Within transition-state theory on optB88-vdW//r2SCAN+rVV10, the reaction MoCl5 → MoCl4* + Cl* at a full inhibitor layer of benzotriazole (bound by benzotriazole → C6H5N3*; 2.0 per nm²) on clean tungsten (110) surface (in-plane cell area 1.48 nm², pressure of the gas 10 Pa) (remark: not checked against measurements; an unconfirmed saddle; the inhibitors move aside, over an unknown barrier; with estimated vibrations) is found to have a log10 of the backward rate constant (s⁻¹) at 400 °C of 9.7 and a log10 of the reaction probability at 400 °C of 0.0.